HfTiN2 (space group R3m); PBEsol; lowest optical phonon at the zone centre (negative if imaginary) 139.4 cm⁻¹
SnSO4, freestanding sheet, under an in-plane biaxial strain of +1%; PBEsol; mean distance to the nearest neighbour 1.603 Å; height between the outermost atoms 4.768 Å; shortest distance from Sn to its first shell of neighbours 2.179 Å; longest distance from Sn to its first shell of neighbours 2.186 Å
Zr6GaAl5 (space group C2/m); PET-OMAD-S (machine-learned potential); bulk modulus 103 GPa
SiGe2N4 (space group P2_1/m), ε_biax = +0.5% in the (001) plane; HSE06@PBE; theoretical band gap 4.4 eV
ScMn3Ga7 (space group C2); PBE; energy of formation -0.1 eV/atom
HgMgSeTe (space group Pmm2); PBE0; theoretical smallest direct gap 1.763 eV
BaHfH6 (space group C2/m); r²SCAN (remark: doubtful: it includes the strain energy of another functional's geometry); energy of formation -0.3 eV/atom
NbP (space group P63/mmc), started as wurtzite; WC (remark: doubtful: it includes the strain energy of another functional's geometry); energy relative to the I41md structure 501.4 meV/atom